1. HgCdTeSe (space group R3m), Te vacancy defect (Vac_{Te}), in the growth limit that most favours this defect: r²SCAN+rVV10 with HSE06 band edges (remark: further charges may be stable) formation energy with Fermi level in mid gap 1.03 eV
2. (111)-oriented B2SeS2 surface (space group I4_1md), top layer a half layer of Se, then S and, on the other side, top layer a half layer of Se, then B: r2SCAN meta-GGA mean surface energy 0.55 J/m², mean tensile surface stress averaged over directions 0.1 N/m